{"formula": "HfWTe8", "sg": "P422", "case": "(100) surface, 19.8 Å film", "xc": "SevenNet-0 (machine-learned potential)", "E_surf [J/m^2]": 0.0}
{"formula": "rhombohedral aluminum antimonide (AlSb)", "sg": "R-3m", "xc": "r2SCAN+D3(BJ)", "density of states within about 0.2 eV of the Fermi energy [states/eV per atom]": 0.426, "mean magnitude of the group velocity on the Fermi surface [10⁵ m/s]": 11.06}
{"formula": "trigonal Hf2CN", "sg": "P-3m1", "case": "neutral antisite carbon on the nitrogen sublattice (C_N), 36 atoms/cell", "xc": "SCAN", "density of states within about 0.4 eV of the Fermi energy [states/eV per atom]": 0.275}
{"formula": "(110) orthorhombic CuNiIrRu surface", "sg": "Pmm2", "case": "film 4.4 angstroms in thickness", "xc": "GGA-PBEsol", "density of states within about 0.2 eV of the Fermi energy [states/eV per atom]": 1.396}
{"formula": "(10-10) trigonal Zn3SnMg2S3Se3 surface", "sg": "P31m", "case": "film 6.0 angstroms in thickness", "xc": "PET-OMat-S+D3(BJ) (machine-learned potential)", "E_surf [J/m^2]": 0.5}
{"formula": "KCuMnS2", "sg": "I-4m2", "case": "(100) surface, 3.9 Å film", "xc": "GGA-PBEsol", "average nearest-neighbour interatomic distance [Å]": 2.418, "film thickness measured between the outermost atomic centers [Å]": 4.796, "closest atom–atom distance [Å]": 2.208}
{"formula": "monoclinic GaAl2Tl3Zn3O12", "sg": "Cm", "xc": "MACE-MPA-0+D3(BJ) (machine-learned potential)", "volume per atom [Å³/atom]": 12}
{"formula": "rhombohedral Zn2Mg5O7", "sg": "R-3m", "case": "substitutional lithium impurity at the magnesium site (Li_Mg) (site 2 of 3), Li doping level: 20%", "xc": "GGA-PBEsol", "unit-cell edge length a [Å]": 2.985, "c lattice constant [Å]": 51.13, "average bond length at the dopant site (6 nearest neighbors) [Å]": 2.156, "ΔV_atom/V_atom [%]": -0.642}
{"formula": "rhombohedral ordered Sn0.2Si0.8C", "sg": "R3m", "case": "neutral antisite carbon on the silicon sublattice (C_Si) (site 2 of 4), 30-site supercell, all Δμ = 0 relative to the elemental phases", "xc": "GGA-PBEsol", "formation enthalpy [eV]": 4.2}
{"formula": "orthorhombic iron diantimonide (FeSb2)", "sg": "Pnnm", "case": "(001) face, film 7.8 angstroms in thickness", "xc": "GGA-PBE", "remark": "doubtful", "density of states within about 0.2 eV of the Fermi energy [states/eV per atom]": 0.843}
{"formula": "CoCu", "sg": "R-3m", "case": "(11-20) surface, 5.0 Å film", "xc": "PBE+rVV10L", "vacuum work function [eV]": 4.5}
{"formula": "orthorhombic ordered HgSe0.25S0.75", "sg": "Pmm2", "xc": "GGA-PBEsol", "incompressibility [GPa]": 58}